Computed values

[transition-state theory with Eckart tunneling on CCSD(T)//ωB97X-D3(BJ) (ωB97X-V for some structures)] the gas-phase ligand exchange WH3(O)F + SiH4 → WH4(O) + SiH3F (remark: not checked against measurements; its basis overbinds saddles with such heavy atoms, so the barrier is probably too low): log10 k at 100 °C (high-pressure limit, k in cm³ molecule⁻¹ s⁻¹) = -21.2, log10 k at 200 °C (high-pressure limit, k in cm³ molecule⁻¹ s⁻¹) = -19.6, log10 k at 300 °C (high-pressure limit, k in cm³ molecule⁻¹ s⁻¹) = -18.5, log10 k at 400 °C (high-pressure limit, k in cm³ molecule⁻¹ s⁻¹) = -17.7
[transition-state theory with Eckart tunneling on PBE0-D3(BJ)//ωB97X-D3(BJ)] gas-phase reaction SiF3NH2 + NH3 → SiF2(NH2)2 + HF (remark: the same calculation in ωB97M-V missed its lab check on rates): log10 k at 100 °C (high-pressure limit, k in cm³ molecule⁻¹ s⁻¹) = -25.4, log10 k at 200 °C (high-pressure limit, k in cm³ molecule⁻¹ s⁻¹) = -23.0, log10 k at 300 °C (high-pressure limit, k in cm³ molecule⁻¹ s⁻¹) = -21.4, log10 k at 400 °C (high-pressure limit, k in cm³ molecule⁻¹ s⁻¹) = -20.3
[transition-state theory with Eckart tunneling on ωB97M-V//ωB97X-D3(BJ)] ligand exchange between Pt(CH3)2(CO)2 and SiH3N(CH3)2 to give Pt(N(CH3)2)(CH3)(CO)2 and SiH3CH3 in the gas phase (remark: not checked against measurements): log10 k at 100 °C (high-pressure limit, k in cm³ molecule⁻¹ s⁻¹) = -43.6, log10 k at 200 °C (high-pressure limit, k in cm³ molecule⁻¹ s⁻¹) = -38.0, log10 k at 300 °C (high-pressure limit, k in cm³ molecule⁻¹ s⁻¹) = -34.4, log10 k at 400 °C (high-pressure limit, k in cm³ molecule⁻¹ s⁻¹) = -31.7
[transition-state theory with Eckart tunneling on ωB97M-V//ωB97X-D3(BJ)] gas-phase reaction RuCp2 + Si(OH)(OSiH3)3 → RuCp(OH) + Si(OSiH3)3(cyclo[CHCHCHCHCH]), second reactant: a molecular model of a lone silanol; surface modeled: silica (remark: not checked against measurements; another of the model's groups binds in the highest saddle, which may lie too low): log10 k at 100 °C (high-pressure limit, k in cm³ molecule⁻¹ s⁻¹) = -57.7, log10 k at 200 °C (high-pressure limit, k in cm³ molecule⁻¹ s⁻¹) = -47.4, log10 k at 300 °C (high-pressure limit, k in cm³ molecule⁻¹ s⁻¹) = -41.7, log10 k at 400 °C (high-pressure limit, k in cm³ molecule⁻¹ s⁻¹) = -38.0
[transition-state theory with Eckart tunneling on r2SCAN-D4//ωB97X-D3(BJ)] gas-phase reaction Ta(CH3O)4(NH2) + NH3 → Ta(CH3O)3(NH2)2 + CH3OH (remark: the same calculation in ωB97M-V missed its lab check on rates): log10 k at 100 °C (high-pressure limit, k in cm³ molecule⁻¹ s⁻¹) = -16.6, log10 k at 200 °C (high-pressure limit, k in cm³ molecule⁻¹ s⁻¹) = -15.9, log10 k at 300 °C (high-pressure limit, k in cm³ molecule⁻¹ s⁻¹) = -15.6, log10 k at 400 °C (high-pressure limit, k in cm³ molecule⁻¹ s⁻¹) = -15.3
[transition-state theory with Eckart tunneling on r2SCAN-D4//ωB97X-D3(BJ)] gas-phase ligand exchange SiH(N(CH3)2)3 + Al(CH3)3 → SiH(CH3)(N(CH3)2)2 + Al(N(CH3)2)(CH3)2 (remark: not checked against measurements; a lower saddle may exist): log10 k at 100 °C (high-pressure limit, k in cm³ molecule⁻¹ s⁻¹) = -21.1, log10 k at 200 °C (high-pressure limit, k in cm³ molecule⁻¹ s⁻¹) = -20.1, log10 k at 300 °C (high-pressure limit, k in cm³ molecule⁻¹ s⁻¹) = -19.4, log10 k at 400 °C (high-pressure limit, k in cm³ molecule⁻¹ s⁻¹) = -18.9
[transition-state theory with Eckart tunneling on ωB97M-V//ωB97X-D3(BJ)] gas-phase reaction W(NH2)Cl5 + NH3 → W(NH2)2Cl4 + HCl (remark: this method missed its lab check on rates): log10 k at 100 °C (high-pressure limit, k in cm³ molecule⁻¹ s⁻¹) = -18.9, log10 k at 200 °C (high-pressure limit, k in cm³ molecule⁻¹ s⁻¹) = -18.0, log10 k at 300 °C (high-pressure limit, k in cm³ molecule⁻¹ s⁻¹) = -17.3, log10 k at 400 °C (high-pressure limit, k in cm³ molecule⁻¹ s⁻¹) = -16.8
[transition-state theory with Eckart tunneling on PBE0-D3(BJ)//ωB97X-D3(BJ)] the gas-phase oxidative addition CoCl2 + CH3CH2I → Co(C2H5)Cl2I (remark: the same calculation in ωB97M-V missed its lab check on rates; needs a change of spin, so may be far slower; may be far slower at low pressure; backside and radical paths weren't searched): common logarithm of the quartet-path rate coefficient (cm³ molec⁻¹ s⁻¹) in the high-pressure limit (HPL) at 100 °C = -23.4, common logarithm of the quartet-path rate coefficient (cm³ molec⁻¹ s⁻¹) in the high-pressure limit (HPL) at 200 °C = -21.2, common logarithm of the quartet-path rate coefficient (cm³ molec⁻¹ s⁻¹) in the high-pressure limit (HPL) at 300 °C = -19.7, common logarithm of the quartet-path rate coefficient (cm³ molec⁻¹ s⁻¹) in the high-pressure limit (HPL) at 400 °C = -18.7
[transition-state theory with Eckart tunneling on CCSD(T)//ωB97X-D3(BJ)] the gas-phase ligand exchange MoHF5 + SiH4 → MoH2F4 + SiH3F (remark: not checked against measurements; a lower saddle may exist; its basis overbinds saddles with such heavy atoms, so the barrier is probably too low): log10 k at 100 °C (high-pressure limit, k in cm³ molecule⁻¹ s⁻¹) = -21.5, log10 k at 200 °C (high-pressure limit, k in cm³ molecule⁻¹ s⁻¹) = -19.8, log10 k at 300 °C (high-pressure limit, k in cm³ molecule⁻¹ s⁻¹) = -18.6, log10 k at 400 °C (high-pressure limit, k in cm³ molecule⁻¹ s⁻¹) = -17.7
[transition-state theory with Eckart tunneling on PBE0-D3(BJ)//ωB97X-D3(BJ)] the gas-phase reaction HfCpCl3 + cyclo[OSiH2OSiH2OSiH2OSiH2] → Hf(OSiH2OSiH2OSiH2OSiH2(cyclo[CHCHCHCHCH]))Cl3, second reactant: a molecular model of a siloxane ring of four Si; surface modeled: silica (remark: not checked against measurements; another of the model's groups binds in the highest saddle, which may lie too low): log10 k at 100 °C (high-pressure limit, k in cm³ molecule⁻¹ s⁻¹) = -39.1, log10 k at 200 °C (high-pressure limit, k in cm³ molecule⁻¹ s⁻¹) = -34.4, log10 k at 300 °C (high-pressure limit, k in cm³ molecule⁻¹ s⁻¹) = -31.3, log10 k at 400 °C (high-pressure limit, k in cm³ molecule⁻¹ s⁻¹) = -29.1
[transition-state theory with Eckart tunneling on r2SCAN-D4//ωB97X-D3(BJ)] the gas-phase abstraction Ga(C2H5)3 + CH3 → Ga(CH3CH)(C2H5)2 + CH4: log10 k at 100 °C (high-pressure limit, k in cm³ molecule⁻¹ s⁻¹) = -15.2, log10 k at 200 °C (high-pressure limit, k in cm³ molecule⁻¹ s⁻¹) = -14.7, log10 k at 300 °C (high-pressure limit, k in cm³ molecule⁻¹ s⁻¹) = -14.3, log10 k at 400 °C (high-pressure limit, k in cm³ molecule⁻¹ s⁻¹) = -14.0
[transition-state theory with Eckart tunneling on PBE0-D3(BJ)//ωB97X-D3(BJ)] In(CH3)3 + CF3 → In(CH2)(CH3)2 + CHF3 (abstraction, gas phase): log10 k at 100 °C (high-pressure limit, k in cm³ molecule⁻¹ s⁻¹) = -17.3, log10 k at 200 °C (high-pressure limit, k in cm³ molecule⁻¹ s⁻¹) = -16.9, log10 k at 300 °C (high-pressure limit, k in cm³ molecule⁻¹ s⁻¹) = -16.5, log10 k at 400 °C (high-pressure limit, k in cm³ molecule⁻¹ s⁻¹) = -16.2
[transition-state theory with Eckart tunneling on PBE0-D3(BJ)//ωB97X-D3(BJ)] gas-phase reaction W(CH3)5(NH2) + NH3 → W(CH3)4(NH2)2 + CH4 (remark: the same calculation in ωB97M-V missed its lab check on rates): log10 k at 100 °C (high-pressure limit, k in cm³ molecule⁻¹ s⁻¹) = -22.3, log10 k at 200 °C (high-pressure limit, k in cm³ molecule⁻¹ s⁻¹) = -20.9, log10 k at 300 °C (high-pressure limit, k in cm³ molecule⁻¹ s⁻¹) = -19.9, log10 k at 400 °C (high-pressure limit, k in cm³ molecule⁻¹ s⁻¹) = -19.1
[transition-state theory with Eckart tunneling on PW6B95-D3(BJ)//ωB97X-D3(BJ)] gas-phase reaction Hf(CH3O)3(OH) + H2O → Hf(CH3O)2(OH)2 + CH3OH (remark: the same calculation in ωB97M-V missed its lab check on rates; overstated, as the saddle lies below the reactants): log10 k at 100 °C (high-pressure limit, k in cm³ molecule⁻¹ s⁻¹) = -13.6, log10 k at 200 °C (high-pressure limit, k in cm³ molecule⁻¹ s⁻¹) = -13.6, log10 k at 300 °C (high-pressure limit, k in cm³ molecule⁻¹ s⁻¹) = -13.6, log10 k at 400 °C (high-pressure limit, k in cm³ molecule⁻¹ s⁻¹) = -13.5
[transition-state theory with Eckart tunneling on PBE0-D3(BJ)//ωB97X-D3(BJ)] gas-phase abstraction Co(Me-amd)2 + CH3 → Co(CH3NC(CH2)NCH3)(Me-amd) + CH4, Me-amd: N,N'-dimethylacetamidinate (remark: not checked against measurements): log10 k at 100 °C (high-pressure limit, k in cm³ molecule⁻¹ s⁻¹) = -16.3, log10 k at 200 °C (high-pressure limit, k in cm³ molecule⁻¹ s⁻¹) = -15.7, log10 k at 300 °C (high-pressure limit, k in cm³ molecule⁻¹ s⁻¹) = -15.2, log10 k at 400 °C (high-pressure limit, k in cm³ molecule⁻¹ s⁻¹) = -14.8
[transition-state theory with Eckart tunneling on PW6B95-D3(BJ)//ωB97X-D3(BJ)] gas-phase ligand exchange Cu(dmap)2 + AlH(CH3)2 → CuH(dmap) + Al(dmap)(CH3)2, dmap: 1-dimethylamino-2-propoxide (remark: not checked against measurements; in ωB97M-V at 300 °C it's limited by collisions, so only an upper bound; overstated, as the saddle lies below the reactants; the pair may be trapped as a complex): log10 k at 100 °C (high-pressure limit, k in cm³ molecule⁻¹ s⁻¹) = -9.5, log10 k at 200 °C (high-pressure limit, k in cm³ molecule⁻¹ s⁻¹) = -9.4, log10 k at 300 °C (high-pressure limit, k in cm³ molecule⁻¹ s⁻¹) = -9.4, log10 k at 400 °C (high-pressure limit, k in cm³ molecule⁻¹ s⁻¹) = -9.4